Q: What does r2SCAN meta-GGA give for wurtzite AlN:Si with 6.25% cation-site substitution and 2.08% of cation sites vacant for charge compensation ((0001)-oriented film at +1% biaxial strain, single Al₄₄Si₃N₄₈ special quasirandom structure, monodomain) (remark: not checked against measurements)?
A: The e33 piezoelectric coefficient is 1.65 C/m2, the e31 piezoelectric coefficient is -0.50 C/m2, the e15 piezoelectric coefficient is -0.24 C/m2 and the e31,f is -0.98 C/m2.

Q: What does r2SCAN+rVV10 give for wurtzite-structure ZnO with 8.33% of its cation sites occupied by Mg (zero stress, single Zn₄₄Mg₄O₄₈ SQS, monodomain state) (remark: not checked against measurements)?
A: The e33 piezoelectric coefficient is 1.35 C/m2, the e31 piezoelectric coefficient is -0.67 C/m2, the e15 piezoelectric coefficient is -0.52 C/m2 and the e31,f is -1.39 C/m2.